DFT results

Mn1 S2 Zn1 [Pna2$_{1}$, #33] by r2SCAN -> magnetic moment 0.00 μ_B/atom
B1 H6 Li1 Mg1 [P$\bar{1}$, #2] by r2SCAN -> magnetic moment 0.00 μ_B/atom
Co1 Fe3 P8 [P2/m, #10] by r2SCAN -> magnetic moment 0.02 μ_B/atom
Rh2 Sb1 Sc1 [I4/mmm, #139] by r2SCAN -> magnetic moment 0.00 μ_B/atom
C1 La2 O5 [Ama2, #40] by PBE -> magnetic moment 0.00 μ_B/atom
Hg1 Se1 [I4, #79] by r2SCAN -> magnetic moment 0.00 μ_B/atom
VWMo [Fmm2] by r2SCAN -> magnetic moment 0.00 μ_B/atom
C2 V1 W1 [P6$_{3}$/mmc, #194] by PBE -> magnetic moment 0.00 μ_B/atom
Ni1 Zn2 [Pnma, #62] by r2SCAN -> magnetic moment 0.00 μ_B/atom
Cu2 K1 Nb1 S4 [Pma2, #28] by r2SCAN -> magnetic moment 0.00 μ_B/atom
Cs1 Si1 [I$\bar{4}$, #82] by r2SCAN+rVV10 -> magnetic moment 0.00 μ_B/atom
As1 F7 O1 W1 [P2$_{1}$/m, #11] by r2SCAN+D4 -> magnetic moment 0.00 μ_B/atom
I2 V1 [Pbcn, #60] by r2SCAN -> magnetic moment 1.00 μ_B/atom
Cr1 F6 Na1 V1 [R3, #146] by r2SCAN -> magnetic moment 0.00 μ_B/atom
Al1 Br1 Te1 [P2$_{1}$/c, #14] by r2SCAN+rVV10 -> magnetic moment 0.00 μ_B/atom
Ca2Pd4GeSb [Pmn21] by r2SCAN -> magnetic moment 0.00 μ_B/atom
Cr3 Cs1 O8 [C2/m, #12] by r2SCAN -> magnetic moment 0.00 μ_B/atom
CaIrGe [Pnma] by r2SCAN -> magnetic moment 0.00 μ_B/atom
Eu1 F6 Mg2 [P4/mmm, #123] by r2SCAN (remark: the magnetic order is undecided) -> magnetic moment 0.78 μ_B/atom
Br5 K2 Pd1 [P4/mcc, #124] by r2SCAN+rVV10 -> magnetic moment 0.00 μ_B/atom
K1 La1 O6 Tc2 [Pmma, #51] by r2SCAN -> magnetic moment 0.00 μ_B/atom
Fe1 Li2 O4 Si1 [P$\bar{4}$2m, #111] by r2SCAN+U -> magnetic moment 0.00 μ_B/atom
Ca2 Ni3 Si3 Ti2 [Pm, #6] by PBE -> magnetic moment 0.00 μ_B/atom
Ge1 Lu1 Os1 [P$\bar{6}$2m, #189] by r2SCAN -> magnetic moment 0.04 μ_B/atom